Computed values

Task: estimate the r2SCAN result for Co$_2$HfIn (space group Fm$\bar{3}$m).
Answer: calculated band gap including spin-orbit coupling 0.00 eV

Task: estimate the r2SCAN result for PdPt$_3$As (space group Cmcm).
Answer: palladium 4d density of states at the Fermi energy per eV per palladium atom 0.34, platinum 5d density of states at the Fermi energy per eV per platinum atom 0.45, arsenic 4s density of states at the Fermi energy per eV per arsenic atom 0.089 and arsenic 4p density of states at the Fermi energy per eV per arsenic atom 0.22